compound; space group; system; theory; result
monoclinic GeN3P; Cc; temperature: 300, mass of: Ge, mass: 28.0; Boltzmann equation in r²SCAN, with Ge's mass set to 28; "average lattice thermal conductivity at 300 K (BTE, r2SCAN) with the atomic mass of one element changed 63.31 W/(m·K); lattice thermal conductivity along the most conductive direction at 300 K (BTE, r2SCAN, atomic mass of one element changed) 73.15 W/(m·K); smallest principal component of the lattice thermal conductivity tensor at 300 K from the Boltzmann transport equation with r²SCAN and a modified mass for one element 52.72 W/(m·K); r2SCAN-BTE phonon thermal conductivity anisotropy factor (highest/lowest direction) at 300 K after changing the atomic mass of one element 1.39; direction-averaged κL at 300 K without isotope scattering (r2SCAN phonon BTE, modified atomic mass for one element) 64.06 W/(m·K); mean relative phonon linewidth at 300 K (BTE, r2SCAN, one element's mass changed) 0.48 %"
rhombohedral LiO6TaW; R3; -; r²SCAN; "mass per unit volume 7.46 g cm⁻³; E_hull (compound itself excluded from the hull) 16 meV per atom; cohesive energy (E_coh) 6.49 eV per atom"
monoclinic AlO4W; C2/m; temperature: 300; r²SCAN+U; phonon thermal conductivity in the c direction at 300 K from the BTE with r2SCAN+U force constants 27.33 W/(m·K)
tetragonal ordered Ge0.5Si0.5Se2; I-4; -; r²SCAN+rVV10; mean atomic volume 26.3 Å^3/atom